At the TASK level, a Si vacancy near the interface of SiO2 on the polar faces of 4H-SiC (model 3) (0.6 Å into the 4H-SiC from interface 1, the Si face, (0001), of 4H-SiC against SiO2, at a site bonded to 3 C + 1 O) (remark: one site in one model; shallow levels aren't counted; the defect moves or rebonds away from this site; includes a wider rearrangement of the stack; its rebonding leaves an atom further out short of a bond; a broken-symmetry spin state) shows an equilibrium defect charge at EF − EV = 0, referenced to the 4H-SiC valence band of 2 e and a most stable charge state when EF lies at the CBM of 4H-SiC of -3 e.